* CaHg2 (P6/mmm), r2SCAN structure: DFT-r2SCAN ballistic conductance per unit area across the (0001) plane 0.486 ×10¹⁵ S/m², ballistic conductance per unit area across the (101̄0) plane 0.432 ×10¹⁵ S/m², ballistic conductance per unit area across the (112̄0) plane 0.443 ×10¹⁵ S/m², ballistic conductance per unit area across the (101̄1) plane 0.503 ×10¹⁵ S/m²
* the reaction CH3OH* → CH2OH* + H* on Co/Si-terminated CoSi(100): harmonic transition-state theory on RPBE//rev-vdW-DF2 log₁₀ of the forward rate constant k_f (s⁻¹) at 200 °C 3.3, log₁₀ of the forward rate constant k_f (s⁻¹) at 300 °C 5.0, log₁₀ of the forward rate constant k_f (s⁻¹) at 400 °C 6.1, log10(k_rev/s⁻¹) at 300 °C, per site at unit coverages 9.6, log10 of the reaction probability per incident gas molecule at 300 °C -9.5
* clean (110) surface of InP, surface In atom (bonded to 3 P, and to O of the adsorbate; 0.5 Å below the adsorbate-free surface's top heavy atom) beside intact adsorbed acetylacetone (enol), adsorbate coverage of 0.68 per nm²: HSE06 ΔSCF on r²SCAN+rVV10 geometries (remark: its lab check passed, but had no case like this; its calibration, in a metal, may not carry over) In 3d5/2 binding energy (referenced to the vacuum level of the adsorbate-free surface, calibrated to one measured line) 449.35 eV
* gas-phase reaction Al(CH3CH(CH2)CH3)2(CH3) → Al(CH3CH(CH2)CH3)(CH3) + CH3CH(CH2)CH3: ωB97M(2)//PBE0-D3(BJ) (remark: not checked against measurements) heat of reaction, ΔH, at 298 K 335.5 kJ/mol